Simulation summary

When Eu3Hf3Sb4 (Pmma, No. 51) is calculated with r²SCAN, the calculated density is 7.71 g/cm3, the energy above the convex hull of competing phases is 264 meV per atom, the cohesive energy per atom is 4.26 eV/atom and the D(EF) is 0.55 per eV per atom.
When Nb4B (Cmcm) is calculated with r²SCAN, the calculated density is 8.05 g/cm3, the energy above the convex hull of competing phases is 152 meV per atom, the cohesive energy per atom is 6.59 eV/atom and the D(EF) is 0.83 per eV per atom.
We ran r2SCAN+rVV10 on LuMgTiH7 (P-3, No. 147) and found that its calculated density is 5.12 g/cm3, its energy above the convex hull of competing phases is 80 meV per atom, its cohesive energy per atom is 3.23 eV/atom and its D(EF) is 0.07 per eV per atom.
When Ti2NbCr3Si3 (Amm2, No. 38) is calculated with r²SCAN, the calculated density is 5.51 g/cm3, the energy above the convex hull of competing phases is 17 meV per atom, the cohesive energy per atom is 5.00 eV/atom and the D(EF) is 0.36 per eV per atom.
When Zn4CO (P1, No. 1) is calculated with r²SCAN, the calculated density is 5.93 g/cm3, the energy above the convex hull of competing phases is 96 meV per atom, the cohesive energy per atom is 3.17 eV/atom and the D(EF) is 0.13 per eV per atom.
When Ag2ZnPtS4 (C2/m) is calculated with r2SCAN+rVV10, the calculated density is 6.83 g/cm3, the energy above the convex hull of competing phases is 58 meV per atom and the cohesive energy per atom is 3.70 eV/atom.
When Bi3NbO5 (Pmn21, No. 31) is calculated with r2SCAN+rVV10, the calculated density is 8.51 g/cm3, the energy above the convex hull of competing phases is 77 meV per atom, the cohesive energy per atom is 4.93 eV/atom and the D(EF) is 0.10 per eV per atom.
We ran r2SCAN+rVV10 on Rb7InGe8Te12 (R3, No. 146) and found that its calculated density is 4.54 g/cm3, its energy above the convex hull of competing phases is 120 meV per atom and its cohesive energy per atom is 3.03 eV/atom.
When Bi4Te5 (P21/m) is calculated with r2SCAN+rVV10, the calculated density is 7.78 g/cm3, the energy above the convex hull of competing phases is 11 meV per atom, the cohesive energy per atom is 2.76 eV/atom and the D(EF) is 0.01 per eV per atom.
We ran r²SCAN on Ag2CdGeS4 (Pmn21, No. 31) and found that its calculated density is 4.78 g/cm3, its energy above the convex hull of competing phases is -10 meV per atom and its cohesive energy per atom is 3.26 eV/atom. Experimentally, Ag2CdGeS4 (Pmn21) has a density of 4.8334 g/cm³ (orthorhombic, Pmn2_1, X-ray density).
When Ca5Nb3O12 (P21/c) is calculated with r²SCAN, the calculated density is 4.43 g/cm3, the energy above the convex hull of competing phases is 39 meV per atom and the cohesive energy per atom is 6.36 eV/atom.
When ScCo2Be2 (I4/mmm, No. 139) is calculated with PBEsol, the calculated density is 5.18 g/cm3, the energy above the convex hull of competing phases is 193 meV per atom and the D(EF) is 0.69 per eV per atom.
When ZrNb2O5 (R-3) is calculated with r2SCAN+rVV10, the calculated density is 5.49 g/cm3, the energy above the convex hull of competing phases is 39 meV per atom and the cohesive energy per atom is 7.24 eV/atom.
We ran r²SCAN on Cs3MgInSn3 (Pmn21, No. 31) and found that its calculated density is 4.01 g/cm3, its energy above the convex hull of competing phases is 37 meV per atom and its cohesive energy per atom is 2.31 eV/atom.
When MoCrRh6 (P-6m2, No. 187) is calculated with r²SCAN, the calculated density is 11.53 g/cm3, the energy above the convex hull of competing phases is 13 meV per atom, the cohesive energy per atom is 5.41 eV/atom and the D(EF) is 0.86 per eV per atom.
We ran r2SCAN+rVV10 on Co2Te3 (C2/m) and found that its calculated density is 7.56 g/cm3, its energy above the convex hull of competing phases is 136 meV per atom, its cohesive energy per atom is 3.54 eV/atom and its D(EF) is 0.43 per eV per atom.